Computed values

[TM] Ca3VN3 in Cmcm, Ti substituting for V, 1 in 4: total spin moment ms of the cell = 1 μB, highest spin moment of any atom = 0.408 μB
[DFT-r2SCAN] Sc3FeSi3 in C2/m, Ta substituting for Sc (10-fold site), 1 in 18: substitutional energy = 0.77 eV